InSc in P4/mmm, No. 123
functional: r2SCAN, for the best-conducting or the mean polarisation
remark: above a zero of ε1 at 1.31 eV that is too damped to count
energy of the lowest plasmon for the best-conducting or the mean polarisation: 13.07 eV

alpha-AlCuCl₄, (101) slab
functional: r2SCAN+rVV10
ionization energy: 5.98 eV

TaNaS₅ in P2₁/c, No. 14
functional: r2SCANh
calculated band gap: 2.24 eV

Sn₂MgAs₂ in R-3m, No. 166
functional: the Boltzmann equation for a metal (r2SCAN, scaled by Ziman's formula, with PBEsol's spin-orbit correction)
phonon-limited resistivity at 77 K by Ziman's formula in r2SCAN, with any correction for spin-orbit coupling: 7.51 μΩ cm

Mg6CdZnO8 in P4/mmm
functional: r2SCAN
bulk modulus: 165 GPa

Ta3MoS8 in Cm
functional: r2SCAN+rVV10
net magnetic moment: 0.00 μB/atom

Cr2GaC MAX phase in P63/mmc
functional: PBEsol, at 300 K with vibrations
volume at 300 K with vibrations by PBEsol: 10.88 Å³ per atom

MgSn2O3 in Cmcm
functional: r2SCAN+rVV10
volume: 15.9 Å³/atom